Formula; Symmetry; Functional; Lattice parameter a [Å]; Lattice constant b [Å]; Cell length c [Å]; Crystal density [g/cm3]; Average distance from each atom to its closest neighbor [Å]; Minimum first-shell distance around Ru [Å]
NbRu2IrO8; Cmm2; LDA; 6.411; 6.538; 6.047; 8.062; 1.945; 1.913